Within HSE06 hybrid DFT, Rb$_{3}$AgMg$_{4}$Sb$_{4}$ (I4mm) (remark: doubtful: it includes the strain energy of another functional's geometry) is found to have a formation energy of -0.53 eV/atom.

1T-VS$_{2}$ (P$\bar{3}$m1) (+3.38% shear strain between [11-20] and [0001]) was studied in r2SCAN meta-GGA, where its net magnetic moment equals 0.33 μB/atom.

Within HSE06 hybrid DFT, FrBiBr$_{6}$ (R$\bar{3}$) is found to have a volume of 40.6 Å³/atom.

Within r2SCAN+rVV10, Hf$_{2}$VS$_{3}$Se$_{3}$ (R3) is found to have a formation energy of -1.42 eV/atom.

Within HSE06 hybrid DFT, P$_{3}$O$_{4}$Br (P4/mmm) is found to have a computed smallest direct gap of 1.115 eV and a median energy of the optical transitions of 5.327 eV.

Hf4PbGeAs6 (I-42m) was studied in HSE06 hybrid DFT, where its volume equals 19.6 Å³/atom.

YHf2 (R-3m) was studied in HISS+SOC, where its density of states within about 0.2 eV of the Fermi level equals 0.594 states/eV per atom and its mean Fermi velocity equals 4.072 10⁵ m/s.

SiC (Cmmm) (at 9 GPa) was studied in r2SCAN+D3(BJ), where its longest distance from C to its first shell of neighbours equals 1.363 Å and its change in volume equals -7.273 %.

ordered Rb$_{0.5}$K$_{2.5}$P (P3m1) (+1.5% biaxial strain in the (0001) plane, other dimensions held) was studied in r2SCAN meta-GGA, where its computed smallest direct gap equals 0.606 eV.

ordered Cd$_{0.2}$Zn$_{0.8}$S$_{0.6}$Se$_{0.4}$ (R3m) was studied in r2SCAN meta-GGA, where its density equals 4.751 g/cm³, its mean distance to the nearest neighbour equals 2.390 Å, its lattice constant a equals 3.949 Å, its lattice constant c equals 48.76 Å and its mean distance from the Cd site to its 4 nearest neighbours equals 2.506 Å.

Within r2SCAN meta-GGA, ordered Mg$_{0.5}$Zn$_{0.5}$Te (Pmc2$_{1}$) is found to have a formation energy of -0.79 eV/atom.

Within LAK, TiNi$_{2}$Si$_{2}$ (P4/mbm) is found to have a density of states within about 0.2 eV of the Fermi level of 0.541 states/eV per atom, a spin polarisation near the Fermi level of -3.52 % and a largest spin moment on one atom of 0.214 μB.

InBAl$_{2}$Sb$_{4}$ (I$\bar{4}$) was studied in DFT (PBEsol), where its lowest optical phonon at the zone centre (negative if imaginary) equals 56.94 cm⁻¹.

Within r2SCAN+D3(BJ), orthorhombic SiS$_{2}$ (Ibam) (-3% uniaxial strain along [100]) is found to have a lowest optical phonon at the zone centre (negative if imaginary) of 88.67 cm⁻¹.

Al$_{4}$BP$_{5}$ (I$\bar{4}$m2) was studied in r2SCAN meta-GGA, where its density equals 2.431 g/cm³, its mean distance to the nearest neighbour equals 2.280 Å, its lattice constant a equals 3.715 Å, its lattice constant c equals 27.09 Å and its mean distance from the Al site to its 4 nearest neighbours equals 2.341 Å.

CdHg$_{2}$S$_{2}$Se (C2) was studied in PET-OMat-S+D3(BJ) (machine-learned potential), where its shear modulus (Hill average) equals 15.75 GPa, its Young's modulus (Hill average) equals 40.38 GPa, its Poisson's ratio (Hill average) equals 0.282, its longitudinal speed of sound in a polycrystal equals 2.618 km/s, its transverse speed of sound in a polycrystal equals 1.442 km/s and its elastic Debye temperature equals 165.9 K.

Ba8Sb3As (Amm2) was studied in r2SCAN meta-GGA, where its density of states within about 0.4 eV of the Fermi level equals 0.552 states/eV per atom, its highest zone-centre vibration of the computed cell equals 114.6 cm⁻¹ and its energy of mixing from Ba2As and Ba2Sb in the I4/mmm structure equals 7.316 meV/atom.

Within r2SCAN meta-GGA, Gd$_{2}$B (R$\bar{3}$m) is found to have a net magnetic moment of 5.36 μB/atom.

CdHg$_{5}$Te$_{6}$ (P3m1) (+0.8% uniaxial strain along [0001]) was studied in Stillinger-Weber (force field), where its lowest optical phonon at the zone centre (negative if imaginary) equals 19.00 cm⁻¹.

TaAl (Cmmm) was studied in HSE06 hybrid DFT, where its computed band gap equals 0.00 eV. As measured, TaAl (phase not stated) has a band gap of 0 eV (metallic, no gap).

Within WC, KCaSb (P4/nmm) is found to have a median energy of the optical transitions of 3.235 eV.

Within r2SCAN meta-GGA, ordered Sr$_{2.5}$Ca$_{0.5}$Ag$_{2}$Hg (C2/m) (on the lattice of Sr5CaAg4Zn2) is found to have a density of states within about 0.4 eV of the Fermi level of 0.705 states/eV per atom.

Hf$_{2}$PtPd (Amm2) was studied in vdW-DF2, where its density of states within about 0.2 eV of the Fermi level equals 0.577 states/eV per atom and its mean Fermi velocity equals 3.623 10⁵ m/s.

Within HISS+SOC, HfIr2In (P4/mmm) is found to have a computed band gap of 0.00 eV.

Within PET-OMat-S+D3(BJ) (machine-learned potential), monoclinic MgCd2SeSTe (Cm) ((001) in-plane biaxial strain of +1%) (remark: without LO-TO splitting) is found to have a highest zone-center phonon frequency of 336 cm-1.

Within r2SCAN meta-GGA, SnSi$_{5}$ (I$\bar{4}$m2) (+3% uniaxial strain along [001]) is found to have a volume of 22.6 Å³/atom.

Within r2SCAN meta-GGA, TiRu$_{2}$RhAl$_{2}$ (Cmmm) is found to have a phonon-limited resistivity at 300 K of 7.1 μΩ cm.

Within r2SCAN meta-GGA, MgMoO4 (P21/c) (remark: doubtful) is found to have a hole mass (harmonic mean over directions) of 3.700 m_e.

Within SCAN+rVV10, ordered Sr$_{0.5}$Ca$_{0.5}$S$_{2}$ (P2/c) is found to have a formation energy of -1.62 eV/atom.

K2OsO2Br3Cl (Fmm2) was studied in DFT-LDA, where its volume equals 23.1 Å³/atom.

SrMgAu2Si2 (P-3m1) was studied in HSE06 hybrid DFT, where its volume equals 20.3 Å³/atom.

Sc3FeO (Pm-3m) (-1.5% biaxial strain in the (111) plane) was studied in r2SCAN meta-GGA, where its net magnetic moment equals 0.23 μB/atom.